* low-density a-InGaZnO4 model with ρ = 4.75 g·cm⁻³, In atom (bonded to 5 O; 3.92 Å from the defect) at an O vacancy holding one H (charge -1; as H on metal; the missing O was bonded to 2 In and 1 Ga; nearest metals Ga at 1.9 Å, In at 2.0 Å, In at 3.1 Å, Zn at 3.1 Å and In at 3.8 Å): LAK on r²SCAN geometries (remark: such values missed their lab check, which had only other elements; a learned potential made the glass; it may ionize in a larger cell; metals trap two of the electrons, and in HSE06 such forms are almost never as stable as charge +1) ¹¹⁵In C_Q 198 MHz
* amorphous oxide with a metal composition of In:Ga:Zn = 2:1:1, In atom (bonded to 6 O; 3.98 Å from the defect) at interstitial H (charge -1; as H on metal; nearest metals In at 1.9 Å, In at 1.9 Å, In at 2.9 Å, Zn at 3.3 Å and Ga at 3.4 Å): r²SCAN (remark: such values missed their lab check, which had only other elements; a learned potential made the glass; usually not the lowest form at this charge) ¹¹⁵In C_Q 170 MHz, asymmetry parameter η of the electric field gradient tensor 0.47
* amorphous In2O3, In atom (bonded to 6 O at 2.09 to 2.44 Å), defect-free quenched configuration #4: HSE06 on r²SCAN geometries (remark: such values missed their lab check, which had only other elements; a learned potential made the glass) ¹¹⁵In C_Q 246 MHz
* a-InZnO (In:Zn = 1:1), In atom (bonded to 5 O; 3.41 Å from the defect) at an O vacancy holding two H (charge 0; as two H on metals; the missing O was bonded to 4 In; nearest metals In at 2.1 Å, In at 2.2 Å, In at 2.2 Å, In at 2.3 Å and Zn at 3.5 Å): r²SCAN (remark: such values missed their lab check, which had only other elements; a learned potential made the glass) ¹¹⁵In C_Q -187 MHz, asymmetry parameter η of the electric field gradient tensor 0.64
* amorphous oxide with a metal composition of In:Ga:Zn = 3:1:2, In atom (neighbours O at 2.05, 2.15, 2.21 and 2.50 Å; H at 1.78 Å; nearest metal Zn at 3.31 Å; 1.78 Å from the defect) at an O vacancy holding one H (charge +1; as H on metal; the missing O was bonded to 2 In and 1 Ga; nearest metals In at 2.0 Å, In at 2.4 Å, Ga at 2.4 Å, Ga at 3.2 Å and Zn at 3.5 Å): r²SCAN (remark: such values missed their lab check, which had only other elements; a learned potential made the glass; the sign means little, as η is near 1) ¹¹⁵In C_Q -245 MHz, asymmetry parameter η of the electric field gradient tensor 0.90